Calculations on Mg3PtAu2 (P4/mmm) with DFT-LDA yield a bulk modulus of 117 GPa.
Calculations on Ti2ScN (R-3m) with DFT (r2SCAN) yield a bulk modulus of 124 GPa.
Calculations on Ga2Al2P3Sb (Cm) with DFT (PBEsol) yield a bulk modulus of 75 GPa.
Calculations on C4Se6 (P2_1/c) with rVV10 yield a bulk modulus of 16 GPa.
With MACE-MPA-0 (machine-learned potential), we obtain for CoGa2Al6 (P-62m) a bulk modulus of 80 GPa.
Calculations on Zr4CuIn3 (P4/mmm) (on the lattice of Zr4AuIn3) with SevenNet-0 (machine-learned potential) yield a bulk modulus of 91 GPa.
With MACE-MPA-0 (machine-learned potential), we obtain for FeRu3 (Pmm2) a bulk modulus of 248 GPa.
With DFT (r2SCAN), we obtain for Ca2Zn4AlSn3 (C222) a bulk modulus of 58 GPa.
With PET-OMat-S (machine-learned potential), we obtain for CuCoSnSe4 (Imma) a bulk modulus of 69 GPa.
With SevenNet-0 (machine-learned potential), we obtain for Zr7Mo (P4/mmm) a bulk modulus of 88 GPa.
Calculations on SrRh4P3 (P4/mmm) with MACE-MPA-0 (machine-learned potential) yield a bulk modulus of 89 GPa.
With PET-MAD-S 1.6 (machine-learned potential), we obtain for Ca4N2BrI (R-3m) a bulk modulus of 55 GPa.
Calculations on In3Al2Ga2N2As5 (Cm) with PET-OMat-S (machine-learned potential) yield a bulk modulus of 70 GPa.
Calculations on NaLi2YP2 (P-3m1) with MACE-MPA-0 (machine-learned potential) yield a bulk modulus of 52 GPa.
With DFT (r2SCAN), we obtain for PdIn2 (I4/mcm) a bulk modulus of 87 GPa.
With PET-OMat-S (machine-learned potential), we obtain for Cr5W4 (P-3m1) a bulk modulus of 259 GPa.